Simulation summary

Crystal; Symmetry; Case; Functional; Remark; Result
BaAu2In2; Pnma, No. 62; DFT-r2SCAN optimised structure, b_0 < a_0 < c_0; HSE06 + Boltzmann transport with a constant mean free path; "the same calculation in r2SCAN missed its lab check; so anisotropic that a polycrystal's value can lie far from the mean"; "ordinary Hall coefficient for B ∥ a and ω_cτ ≪ 1 at 295 K (R_H < 0 for electrons) 0.567 ×10⁻¹⁰ m³/C; low-field ordinary Hall constant at 295 K for a field applied along the b direction (positive if hole-like) 6.02 ×10⁻¹⁰ m³/C; initial slope dρ_H/dB of the ordinary Hall resistivity at 295 K for B ∥ c (negative if electron-like) 2.15 ×10⁻¹⁰ m³/C; low-field ordinary Hall constant at 295 K, averaged over field directions (positive if hole-like) 2.91 ×10⁻¹⁰ m³/C"
gas-phase dissociative electron attachment e⁻ + La(OMe) → La⁻ + OCH3; -; -; CCSD(T)//ωB97X-D3(BJ); "not checked against measurements; an atom's spin-orbit lowering may be too small"; thermochemical onset at 0 K 4.65 eV
reaction Al(CH3)3* → Al(CH3)2* + CH3* on Al/Ni-terminated NiAl(110) precovered with 3.2 CH2CHCH2 per nm²; -; surface cell area 0.94 nm²; harmonic transition-state theory on RPBE//rev-vdW-DF2; "the saddle has no imaginary mode on a rigid slab; may be too fast, as any rise to the separated fragments isn't counted"; decadic logarithm of the reactive sticking coefficient at 300 °C in the absence of blocking by the layer -20.6
metal-insulator-metal stack (amorphous Al2O3, TiN(001) electrodes, O excess of 5.2 atoms/nm²); -; "Al atom (bonded to 5 O at 1.78 to 2.09 Å; 2.1 Å from the defect's centre; 3.8 Å into the amorphous Al2O3 from the electrode's outer plane) at interstitial H (2.5 Å into the amorphous Al2O3 from the electrode's outer plane) in a stack"; r²SCAN ΔSCF; "atoms' shifts narrowly missed their lab check; one small model of the interface; the stack has a lower, rebuilt form; the oxide's binding energies are probably too high"; Al 2p BE (vs. E_F, calibrated to one measured line) 74.69 eV
hydroxylated (101) face of α-cristobalite SiO2 with 4.9 OH nm⁻² present as single silanols; -; band of the O-H stretch of weakly hydrogen-bonded OH bonded to Si (3 modes per cell) at the reacting site before the step O-H* + Hf(OMe)4 → O-Hf(OMe)3* + MeOH, cell area 1.6 nm²; PBEsol; "not checked against measurements; rough, from few k-points"; in-plane IR intensity per cell (x + y) 1600 km/mol
wet-etch reaction in which HCl in water breaks the Si-Si bond of silicon modeled as a Si(SiH3)2(OH)-SiH3 cluster; -; extra explicit H2O: 3, etchant: 1 mol/L, preassociated, pathway: direct, no adduct; ωB97M-V/SMD//B3LYP-D4; this method missed its lab check; "Gibbs free energy barrier at 25 °C (largest rise from the reactants or any preceding minimum) 120.3 kJ/mol; log10 of the reaction rate per bond in 1/s from the Eyring equation at 25 °C with the preassociated etchant complex at 1 M -8.3"
the gas-phase dissociative ionization e⁻ + GeMe3(StBu) → GeMe2(StBu)⁺ + CH3 + 2 e⁻; -; -; r²SCAN-D4//ωB97X-D3(BJ); not checked against measurements; thermochemical onset at 0 K 9.03 eV
H-covered Si(001)-2×1; -; "reaction GeCl4(g) + H* → GeCl3* + HCl(g) (exchange with a surface group; the two bonds swap partners) at a surface Si atom, 2.36 nm² cell"; transition-state theory on r²SCAN+rVV10; not checked against measurements; log k (base 10, s⁻¹) referenced to the adsorbed state, T = 800 °C 6.0
isolated system of one neutral beryllium atom and one neutral technetium atom; -; lowest-lying state found, classical elastic scattering, repulsive part of the interaction, vs. relative kinetic energy; scalar-relativistic LDA; not checked against measurements; "momentum-transfer cross section at 100 eV 2.13 Å²; momentum-transfer cross section at 300 eV 1.18 Å²; momentum-transfer cross section at 1000 eV 0.531 Å²; momentum-transfer cross section at 3000 eV 0.219 Å²"
clean C54-TiSi2(001); -; "reaction [C2H3O2]* + Ru(tmm)(CO)3 → [C2H3O2]Ru(tmm)(CO)2* + CO (Ru(tmm)(CO)3 = tricarbonyl(trimethylenemethane)ruthenium) at a full inhibitor layer of acetic acid (bound by AcOH → C2H3O2* + H*; 3.2 per nm²), less one molecule per cell,, 1.57 nm² supercell"; r²SCAN+rVV10; "an unconfirmed saddle; the slab has a lower form"; "Ru–O distance between the reacting atoms in the transition state 2.78 angstrom; Ru–C distance between the reacting atoms in the transition state 3.17 angstrom"
the Σ3 (441)/(225)[1-10] asymmetric tilt grain boundary in fcc Rh; -; -; RPBE; the same calculation in r2SCAN missed its lab check; specific grain boundary energy 0.649 J/m^2
melt-quenched amorphous InGaZnO4 (quench rate 270 K/ps); -; "O atom (neighbours Ga at 1.85 Å (which has 4 O), Zn at 1.92 Å (4 O), In at 2.09 Å (4 O); 2.61 Å from the defect) at an O vacancy (charge +1; the missing O was bonded to 2 In and 2 Zn; nearest metals Zn at 1.9 Å, In at 2.2 Å, In at 2.3 Å, Zn at 2.5 Å and Zn at 3.2 Å)"; r2SCAN; "a learned potential made the glass; this form is never the stable one in HSE06"; "l = 0 component of the spin population in the atom's PAW augmentation sphere 0.009 electrons; p-projected spin density integrated over the atomic PAW sphere 0.038 electrons"
amorphous HfO2 with 6.7 OH/nm²; -; "reaction [C4H10O3P]* + Ru(tmm)(CO)3 → [C4H10O3P]Ru(tmm)(CO)2* + CO (Ru(tmm)(CO)3 = tricarbonyl(trimethylenemethane)ruthenium) at a full inhibitor layer of butylphosphonic acid (bound by BuPO3H2 + OH* → PC4H10O3* + H2O; 3.3 per nm²), less one molecule per cell,, 1.19 nm² supercell, gas pressure 10 Pa"; transition-state theory on HSE06-D3(BJ)//r²SCAN+rVV10; "not checked against measurements; an unconfirmed saddle; one patch of a glass that a learned potential made; with estimated vibrations"; "k_B T² d ln k/dT for the reaction from the adsorbed state at 250 °C 1.92 eV; decadic logarithm of the rate coefficient in s⁻¹ for reaction out of the adsorbed state at 250 °C -5.3; log k_b (base 10, backward reaction, s⁻¹) at 250 °C 9.0; log10 of the reaction probability at 250 °C -14.6"
substrate-free Hf0.5Zr0.5O2 film 5 cation layers thick, cut parallel to the (101) plane of the tetragonal P42/nmc crystal; -; indexed on a 3.6 × 3.6 × 5.2 Å cell, Hf and Zr in alternate planes, in-plane lattice relaxed, with areas as cut, bare; r²SCAN+rVV10; not checked against measurements; "mean bond distance from O to its 3 nearest-neighbor cations at the surface where the vacuum level is lower 2.18 angstrom; mean Bader partial charge of O with cation coordination number 3 at the lower-vacuum-level termination -1.34 e; mean bond distance from O to its 4 nearest-neighbor cations at the surface where the vacuum level is lower 2.18 angstrom; mean Bader partial charge of O with cation coordination number 4 at the lower-vacuum-level termination -1.34 e"
In-Ga-Zn oxide (amorphous, 2:3:1 metal atomic ratio); -; "Ga atom (neighbours O at 1.83, 1.83, 1.88 and 1.89 Å; nearest metal Zn at 2.79 Å; 4.19 Å from the defect) at an O vacancy (charge +1; the missing O was bonded to 2 In and 1 Ga; nearest metals Ga at 1.6 Å, In at 2.5 Å, In at 2.6 Å, Zn at 2.9 Å and Ga at 2.9 Å)"; LAK on r²SCAN geometries; "a learned potential made the glass; this form is never the stable one in HSE06"; "l = 0 component of the spin population in the atom's PAW augmentation sphere 0.006 electrons; p-projected spin density integrated over the atomic PAW sphere 0.006 electrons; net spin of d character in the atom's projector augmented-wave sphere 0.001 electrons"
In-Ga-O in the amorphous phase (In:Ga at. ratio 3:1); -; "O atom (bonded to 4 In; 2.88 Å from the defect) at an O vacancy holding one H (charge +1; as H on metal; the missing O was bonded to 3 In and 1 Ga; nearest metals Ga at 1.8 Å, In at 2.3 Å, In at 2.4 Å, In at 2.8 Å and In at 3.7 Å)"; LAK on r²SCAN geometries; "such values missed their lab check; a learned potential made the glass"; ¹⁷O NMR quadrupolar coupling parameter C_Q -2.43 MHz
the gas-phase dissociative electron attachment e⁻ + RuO2Br → RuOBr⁻ + O; -; -; CCSD(T)//ωB97X-D3(BJ); "not checked against measurements; a large triples correction"; thermochemical onset at 0 K 2.70 eV
NbBe12; I4/mmm, No. 139; relaxed using the r2SCAN functional; r²SCAN + spin-orbit coupling + Boltzmann transport with a constant mean free path; not checked against measurements; "Δρ_⊥/ρ_0 (orbital, averaged over three axes, Bλ = 100 T·nm) 2.3 %; Δρ_⊥/ρ_0 (orbital, averaged over three axes, Bλ = 1000 T·nm) 49 %; longitudinal Lorentz-force magnetoresistance Δρ/ρ_0 (three-axis mean, B × mean free path = 100 T nm) 1.1 %; longitudinal Lorentz-force magnetoresistance Δρ/ρ_0 (three-axis mean, B × mean free path = 1000 T nm) 24 %"
fluorine-on-oxygen substitutional defect in In2O3 (amorphous); -; O site originally coordinated by four In atoms at 2.13, 2.14, 2.31 and 2.34 Å; HSE06 (relaxed in HSE06); "a learned potential made the glass; not checked against measurements; one site in one model; the ion has left its site, so it's more like an interstitial near a neutral vacancy; the glass itself moved as HSE06 relaxed it"; (+/-) charge transition level below the CBM -0.49 eV
Ti(NH3)I2* → Ti(NH3)I* + I* on N/Ti-terminated TiN(100); -; -; RPBE//rev-vdW-DF2; the top lies below the separated reactants or products; activation energy from the adsorbed reactant 0.50 eV
bare W(110); -; one impact of a neutral 25 eV Ar atom, incident along the normal, on a line that passes 0.87 Å from W at the top and 0.84 Å from W 2.1 Å below the top, slab at 0 K; r²SCAN molecular dynamics; "not checked against measurements; one trajectory, not a mean"; number of substrate bonds left broken 0.00
antipolar orthorhombic (Pbca) ZrO2 with Al on 3.12% of the cation sites, Sc on 3.12% of the cation sites and compensating vacancies on 1.56% of the O sites; -; stress-free, one quasi-random Zr30AlScO63 cell; r²SCAN+rVV10; -; "effective coordination number of O 3.4; mean interatomic distance from O to its bonded neighbors 2.134 angstrom"
SiClCH2CHCH2* → CH2CHCH2* + SiCl* on Si-terminated IrSi(011) (b < a < c); -; -; rev-vdW-DF2; "this method missed its lab check; no saddle was found on the path"; ΔE_max of the proposed path vs. adsorbed reactant 0.94 eV
Y2Ni2In; Cmmm, No. 65; geometry optimized at the r²SCAN level, axis convention c < a < b; r2SCAN; -; "G/A (ballistic) across (001) 0.505 ×10¹⁵ S/m²; G/A (ballistic) across (100) 0.588 ×10¹⁵ S/m²; G/A (ballistic) across (010) 0.279 ×10¹⁵ S/m²; G/A (ballistic) across (110) 0.586 ×10¹⁵ S/m²; G/A (ballistic) across (101) 0.629 ×10¹⁵ S/m²; G/A (ballistic) across (011) 0.507 ×10¹⁵ S/m²"